First-principles data

When L12 Ag₃Au (space group Pm3̄m) is calculated with SCAN+rVV10, the calculated E_g is 0.00 eV.
We ran BEEF-vdW on the (001) face of Sc₄AsSe₄ (space group I4/m) (slab thickness = 8.1 Å) and found that its calculated E_g is 0.00 eV.
When Pd replacing Li (Pd_Li) in LiBa₂AgP₂ (space group P6̄m2) (site fraction 1/4) is calculated with PBEsol (remark: doubtful), the total spin moment m_s of the cell is 0.313 Bohr magnetons and the largest local magnetic moment (spin contribution) is 0.075 Bohr magnetons.
We ran PBEsol on a neutral Cu vacancy (site 3 of 3) in CaAg2Cu9 (space group C2/m) (36-atom cell, from the pure elements) and found that its ΔE_f is 1.15 eV.
When the (001) surface of Ca3Zn2Si4 (space group C2/m) (16.2 Å film) is calculated with r²SCAN, the electron work function is 4.22 eV.
We ran r2SCAN+SOC on Hf replacing In (Hf_In) in InN (site fraction 1/18) and found that its substitution energy is -3.56 eV.
We ran HSE06 on As replacing Se (As_Se) in CdHg₃SeTe₃ (space group R3m) (site fraction 1/4) and found that its calculated largest energy gap near the Fermi level is 0.214 eV and its calculated HOMO-LUMO gap is 0.000 eV.
When the (112̄0) face of TaNiGa (space group P6̄m2) (slab thickness = 8.2 Å) is calculated with PBEsol, the electron work function is 4.78 eV.
When the (001) face of B1 PuSb (slab thickness = 12.3 Å) is calculated with r²SCAN, the density of states N(E) averaged over approximately E_F ± 0.2 eV is 1.390 states/eV per atom, the spin polarization ratio near the Fermi energy is 96.79 % and the largest local magnetic moment (spin contribution) is 5.115 Bohr magnetons.
When Ag replacing Ge (Ag_Ge) in Ge₂N₂O (space group Cm) (site fraction 1/12) is calculated with PBEsol (remark: doubtful: it relaxed to a cell whose proportions differ from the given one's by over 8%), the total spin moment m_s of the cell is 1 Bohr magnetons and the largest local magnetic moment (spin contribution) is 0.292 Bohr magnetons.
When Ir2ZnAl (space group P4/mmm) is calculated with OFR2, the density of states N(E) averaged over approximately E_F ± 0.4 eV is 0.285 states/eV per atom.
We ran r²SCAN on the (112̄0) face of MgAs₂O₆ (space group P3̄1m) (slab thickness = 7.2 Å) and found that its electron affinity is 5.45 eV.
When P replacing Te (P_Te) (4-fold site) in Sc₄N₂Te₃ (space group Pnma) (site fraction 1/12) is calculated with r²SCAN, the unit cell dimension a is 6.822 Å, the unit-cell parameter b is 11.12 Å, the c-axis lattice parameter is 10.54 Å, the average distance from the dopant site to its 4 nearest neighbors is 2.738 Å and the volume change per atom is -1.949 %.
We ran PET-OMat-S+D3(BJ) (machine-learned potential) on a sheet of PtTeSe4 (space group P-1) (2 layers) and found that its cleavage energy E_cl is 0.47 J m-2.
When Mg3Ag2Ga9 (space group C2/m) is calculated with PBEsol, the density of states N(E) averaged over approximately E_F ± 0.4 eV is 0.292 states/eV per atom.
When a freestanding sheet of Sb₆SSe₃Te₅ (space group Cm) (thickness of 2 layers) is calculated with HSE06+D3 (remark: doubtful), the valence band maximum below the vacuum level is 5.12 eV.